Calculated properties

Within GGA-PBEsol, PbGeSi6 (space group Cm, monoclinic) is found to have a density of states within about 0.2 eV of the Fermi level of 0.058 states/eV per atom. Within vdW-DF-cx, AcAgOTe (space group P4/nmm, tetragonal) is found to have a formation energy of -2.0 eV/atom. Within BEEF-vdW, IrCu2 (space group P-3m1, trigonal) is found to have a calculated band gap of 0.0 eV. Within GGA-PBEsol, NiAs-type AlAs (space group P63/mmc) (+1% uniaxial strain along [0001]) is found to have a lowest optical phonon at the zone centre (negative if imaginary) of 151.4 cm⁻¹.